| crystal | space group | measured | method | result |
|---|---|---|---|---|
| Nb4GaC3 | P63/mmc | - | DFT-r2SCAN | resistivity at 300 K (a) 30 μΩ cm; resistivity at 300 K (c) 58 μΩ cm |
| tetragonal Mg2AgAu4Zn | P4/mmm | - | DFT-r2SCAN | resistivity at 300 K (a) 6.8 μΩ cm; resistivity at 300 K (c) 7.6 μΩ cm |
| CrB-type manganese monoboride | - | MnB (Pnma): resistivity = 57 μΩ cm (293 K) | DFT-PBEsol | resistivity at 300 K (a) 19 μΩ cm; resistivity at 300 K (b) 17 μΩ cm; resistivity at 300 K (c) 22 μΩ cm |
| hexagonal Zr2CSb | P6_3/mmc | - | PBEsol + SOC | resistivity at 300 K (a) 20 μΩ cm; resistivity at 300 K (c) 33 μΩ cm |
| hexagonal Cu6ZnGe | P-6m2 | - | DFT-r2SCAN | resistivity at 300 K (a) 8.4 μΩ cm; resistivity at 300 K (c) 5.3 μΩ cm |
| tetragonal SrPtIn6 | P4/mmm | - | PBEsol + SOC | resistivity at 300 K (a) 17 μΩ cm; resistivity at 300 K (c) 33 μΩ cm |
| hexagonal TiFe6Ge6 | P6/mmm | - | DFT-PBEsol | resistivity at 300 K (a) 140 μΩ cm; resistivity at 300 K (c) 110 μΩ cm |
| hexagonal Sc2Ru12P7 | P-6 | - | DFT-r2SCAN | resistivity at 300 K (a) 230 μΩ cm; resistivity at 300 K (c) 47 μΩ cm |
| orthorhombic Nb8Ge | Fmmm | - | DFT-r2SCAN | resistivity at 300 K (a) 62 μΩ cm; resistivity at 300 K (b) 70 μΩ cm; resistivity at 300 K (c) 120 μΩ cm |
| orthorhombic HfTi2N | Cmmm | - | PBEsol + SOC | resistivity at 300 K (a) 29 μΩ cm; resistivity at 300 K (b) 17 μΩ cm; resistivity at 300 K (c) 15 μΩ cm |
| tetragonal CuAuSn | I4/mmm | - | DFT-r2SCAN | resistivity at 300 K (a) 9.2 μΩ cm; resistivity at 300 K (c) 16 μΩ cm |
| orthorhombic SrMg2Pd | Cmcm | - | DFT-r2SCAN | resistivity at 300 K (a) 18 μΩ cm; resistivity at 300 K (b) 27 μΩ cm; resistivity at 300 K (c) 12 μΩ cm |